We ran rev-vdW-DF2 on the reaction SiFI* → SiI* + F* on Si-terminated Mo3Si(110) (remark: not checked against measurements) and found that its reaction energy E_rxn, non-interacting separate adsorbates is 0.26 eV.
We ran r2SCAN on r2SCAN+rVV10 geometries on the reaction Mg-O + HF → Mg-F + H-O of one molecule with one Mg-O bond in amorphous MgSiO3 (lowest found in a search over such bonds) (remark: the same calculation in r2SCAN+rVV10 missed its lab check on reaction energies; a learned potential made the glass; the search is unsure in glasses with a metal) and found that its reaction energy relative to the gas-phase molecule and the pristine glass (negative = exothermic) is -1.60 eV.
We ran rev-vdW-DF2//r2SCAN+rVV10 on the reaction MoO2Cl2 → MoO2Cl* + Cl* on hydroxylated monoclinic HfO2(-111) slab with a terminal OH density of 2.3 nm⁻² and a bridging OH density of 2.3 nm⁻² (1.31 nm² surface unit cell) (remark: not checked against measurements; other bonds change too) and found that its reaction energy with the products still adsorbed, referenced to the separated reactants is -1.84 eV.
When the bond scission of adsorbed CH3N(CH)CH3 that gives CH3N(C)CH3* and H* on copper (111) is calculated with optB88-vdW//rev-vdW-DF2 (remark: not checked against measurements), the reaction energy E_rxn, non-interacting separate adsorbates is 0.02 eV.